Calculated properties

GGA-PBEsol predicts that hexagonal PtPdGe (space group P63mc) has a D(E) averaged from about 0.2 eV below to about 0.2 eV above E_F of 0.343 states/eV per atom, a G_H of 55.06 GPa, a Young's modulus (Voigt–Reuss–Hill average) of 149.3 GPa, an elastic stiffness coefficient c11 of 283.7 GPa, an elastic stiffness coefficient c12 of 172.1 GPa and an elastic stiffness coefficient c13 of 143.5 GPa.